Calculated properties

With PET-OMat-S (machine-learned potential), we obtain for Na2Bi2S3Te [Cm] (+0.8% uniaxial strain along [100]) a total energy per atom referenced to zero strain of 0.212 meV/atom and a uniaxial stress (tension positive) of 0.310 GPa.
With r2SCAN, we obtain for rock-salt titanium mononitride [Fm-3m] (remark: without LO-TO splitting) a highest-frequency Γ mode without LO–TO splitting of 523 cm⁻¹.
With PBE, we obtain for Al<sub>3</sub>P<sub>2</sub>Sb [Imm2] a volume per atom of 23.6 Å3/atom.
Calculations on AsGe<sub>2</sub>Sn [Pmm2] (at a pressure of 8 GPa) with LDA yield a volume per atom of 18.7 Å3/atom.
With PBE, we obtain for ZnAl intermetallic [R-3m] a crystal density of 4.825 g/cc, a ⟨d<sub>NN</sub>⟩ of 2.818 Å, an a-axis lattice constant of 2.818 Å, a unit cell dimension c of 13.87 Å and an average nearest-neighbor distance at the 12-coordinate Zn site of 2.822 Å.
Calculations on GeS<sub>2</sub>Sb<sub>2</sub>Te<sub>2</sub> [R3m] with r²SCAN+rVV10 yield a volume per atom of 27.0 Å3/atom.
With PBEsol, we obtain for Mn<sub>9</sub>InGa<sub>2</sub> intermetallic [P-62m] (-1% (0001) biaxial strain) (remark: doubtful) a density of states within about 0.4 eV of the Fermi energy of 1.074 states/eV per atom, a spin polarisation near the Fermi level of -12.98 %, a largest single-site spin moment (m<sub>max</sub>) of 0.955 μB, a total energy per atom referenced to zero strain of 2.954 meV/atom and a mean in-plane stress (negative in compression) of -4.277 GPa.
Calculations on a 2D sheet of MoSeTe (uniaxial ε = -1.5% along the shortest lattice translation) with HSE06@PBE yield a calculated E<sub>g</sub>^dir of 1.903 eV.
Calculations on the zinc mercury telluride ZnHgTe<sub>2</sub> [P3m1] with Stillinger-Weber (force field) yield a volume per atom of 30.9 Å3/atom.
Calculations on AsIRu [P-6m2] (lattice fixed to that of MoAsI) with optB88-vdW yield a net magnetic moment μ of 0.19 Bohr magnetons per atom.
Calculations on GeSi3O8 [C2] with LDA yield a volume per atom of 13.7 Å3/atom.
Calculations on wurtzite gallium(III) nitride [P6<sub>3</sub>mc] with PBE+D3 (remark: doubtful: it includes the strain energy of another functional's geometry) yield a formation energy per atom of -0.54 eV per atom. Experiment gives it a formation enthalpy of -160 kJ/mol.